First-principles data

| compound | space group | case | method | remark | result |
|---|---|---|---|---|---|
| Ca2 Mg5 Y1 | I4/mmm | (100) facet, 8.0 Å thick film | DFT (LDA) | doubtful | density of states within about 0.2 eV of the Fermi level 0.832 states/eV per atom |
| Ba1 La1 Te2 | R3m | neutral antisite La on the Ba sublattice (LaBa), supercell size: 28 atoms | DFT (PBEsol) | - | density of states within about 0.4 eV of the Fermi level 0.566 states/eV per atom |
| Hf2 In1 Mn1 | P4/mmm | (110) facet, 6.6 Å thick film | DFT (PBEsol) | - | surface energy 1.86 J/m2 |
| La5PdCu2 | Fmmm | neutral La-on-Cu antisite, 32-atom cell, from the pure elements | DFT (PBEsol) | - | defect formation energy 0.55 eV |
| Heusler ScPd2Pb | - | (110) facet, 4.7 Å thick film | DFT (LDA) | - | work function 4.17 eV |
| B2 Co1 La1 Ru1 | I-4m2 | (100) facet, 11.3 Å thick film | r²SCAN+rVV10 | - | surface energy 2.50 J/m2 |
| monoclinic V6C5 | C2/m | neutral N interstitial (N_i), 33-atom supercell, V-rich conditions | hybrid DFT (HSE06) | doubtful: it includes the strain energy of another functional's geometry | defect formation energy 0.33 eV |
| Cl4 In2 Rb1 Tl1 | P2/m | substitutional Na impurity at the Rb site (NaRb), site fraction 1/4 | hybrid DFT (HSE06) | - | substitution energy 0.32 eV |